Computed values

At the SevenNet-l3i5 (machine-learned potential) level, a GaAlTeO6(1 0 0) slab (P-421m, #113) (6.9 Å film) shows a surface energy of 1.10 J/m2.